PET-OMAD-S (machine-learned potential) gives Ba2 S6 Ti1 V1 in P-3m1 (+1.5% uniaxial strain along [11-20], other dimensions held) an elastic strain energy of 1.220 meV/atom and a uniaxial stress (tension positive) of 1.185 GPa.
GGA-PBE gives a sheet of As4S3Se3 (on the lattice of Sb4S3Se3) an average nearest-neighbour interatomic distance of 2.442 Å, a height difference Δz between the highest and lowest atoms of 5.290 Å and a mean first-shell distance ⟨R⟩ for the As site of 2.540 Å.